{"compound": "La6Pt4Bi", "space_group": "Cmcm", "method": "r2SCAN", "average volume per atom [Å3/atom]": 30.3}
{"compound": "Fe5O(PO4)3", "space_group": "P21/m", "method": "r²SCAN+U", "average volume per atom [Å3/atom]": 12.3}
{"compound": "Ag2Zn7", "space_group": "Cmcm", "method": "r2SCAN", "average volume per atom [Å3/atom]": 14.7}
{"compound": "SrZnBi2", "space_group": "I4/mmm", "method": "r2SCAN", "average volume per atom [Å3/atom]": 30.0}